Computed values

tetragonal Cu2PdNi (P4/mmm, No. 123) was studied in PBEsol, where its ρ equals 10.16 g cm⁻³, its decomposition energy ΔEd (compound minus competing phases) equals 68 meV per atom and its total density of states (TDOS) at EF equals 0.80 per eV per atom.
Be2Sb2O7 (P-1) was studied in r2SCAN, where its E_f equals -1.90 eV atom⁻¹.
Within r²SCAN+rVV10, orthorhombic GaAsO4 (gallium arsenate) (Pnc2, No. 30) is found to have a theoretical minimum direct band gap of 2.07 eV.
Sc2InO2 (I4/mmm) was studied in r2SCAN, where its relative excess of N(E) just below EF over N(E) just above equals 6 % and its electronic density of states N(E) just above or just below EF, whichever is smaller equals 0.29 per eV per atom.
Within r²SCAN+U+rVV10, monoclinic Fe12CsSi16O48 (C2, No. 5) is found to have an E_f of -2.53 eV atom⁻¹.
tetragonal BiCoO3 (P4mm) was studied in r2SCAN, where its shear modulus μ equals 40 GPa and its elastic modulus (E) equals 104 GPa.
orthorhombic VEuNd2Se6 (Pnnm, No. 58) was studied in r2SCAN, where its ρ equals 6.46 g cm⁻³, its decomposition energy ΔEd (compound minus competing phases) equals 40 meV per atom and its total density of states (TDOS) at EF equals 0.62 per eV per atom.
Within HSE06, WBeB (P63/mmc) is found to have a B (HSE06) of 296 GPa, an elastic shear modulus μ at the HSE06 level of 240 GPa and an elastic modulus E at the HSE06 level of 567 GPa.